| Crystal | Symmetry | Method | Result |
|---|---|---|---|
| Ca4In3Sn | P4/mmm | r2SCAN | Sn 5p orbital occupancy per atom 3.5; normalized first moment of the occupied Sn 5p projected density of states about EF -2.04 eV |
| TaNbMo2 | P4/mmm | r2SCAN | ε2 at 0.5 eV excluding the intraband (Drude) term 55; ε2 at 0.75 eV excluding the intraband (Drude) term 34; ε2 at 1 eV excluding the intraband (Drude) term 29; ε2 at 1.25 eV excluding the intraband (Drude) term 29; ε2 at 1.5 eV excluding the intraband (Drude) term 23; ε2 at 2 eV excluding the intraband (Drude) term 17 |
| Sr8Sb5Te | I-4 | r2SCAN+rVV10 | stiffness matrix element C16 -1.4 GPa |
| K₂PtS₆H₆ | P-3 | r2SCAN+rVV10 shifted to the HSE06 gap | long-wavelength refractive index 2.07; ion-clamped dielectric constant 4.30; refractive index at 589 nm 2.19; zero-frequency electronic birefringence Δn(0) 0.049; birefringence Δn at 589 nm 0.038; Abbe's number 11 |
| C₇H₅F₂NO | P2₁ | r2SCAN+rVV10 | formation energy relative to the convex hull 311 meV per atom; E_coh 5.10 eV/atom; D_calc 1.70 g/cm3 |
| In₃MnLa₃Ge₂ | P-62m | r2SCAN | Ge 4p partial density of states at the Fermi level per eV per Ge atom 0.13 |
| AgTeSe₂ | I4mm | r2SCAN | Te–Se nearest-neighbor distance 2.64 Å; Ag–Se nearest-neighbor distance 2.82 Å |
| Ca₂SrP₂ | P-3m1 | r2SCAN+rVV10 | electron density-of-states effective mass 1.7 m_0; effective density of states in the conduction band at 300 K 5.6e+19 per cm³; energy difference between the first and second conduction bands 1.05 eV; hole eff. mass 1.2 m_0; hole DOS effective mass 1.8 m_0; valence band effective density of states Nv at 300 K 5.9e+19 per cm³ |
| Ga₄PdRh₃Sr₂ | P-4m2 | r2SCAN | Vzz(Sr) -0.68 ×10²¹ V/m²; asymmetry parameter of the electric field gradient at Sr 0.45; absolute value of the nuclear quadrupole coupling constant of strontium 5.00 MHz; Sr NQR frequency ν_NQR (highest line) 0.820 MHz; Vzz(Pd) 9.61 ×10²¹ V/m²; asymmetry parameter of the electric field gradient at Pd 0.00 |
| Sr(IO3)2·H2O | C2/c | r2SCAN | average atomic basin volume of strontium from Bader analysis 16.9 Å3; average atomic basin volume of hydrogen from Bader analysis 1.7 Å3; average atomic basin volume of iodine from Bader analysis 17.7 Å3; average atomic basin volume of oxygen from Bader analysis 15.8 Å3 |
| Sn₂In₂Se₅ | C2/m | r2SCAN+rVV10 | formation energy relative to the convex hull 63 meV per atom; E_coh 3.38 eV/atom; D_calc 5.52 g/cm3; formation energy with SOC -0.519 eV/atom |
| NbCoRuZn | F-43m | r2SCAN | average atomic basin volume of niobium from Bader analysis 12.8 Å3; average atomic basin volume of cobalt from Bader analysis 13.0 Å3; average atomic basin volume of ruthenium from Bader analysis 17.5 Å3; average atomic basin volume of zinc from Bader analysis 11.5 Å3 |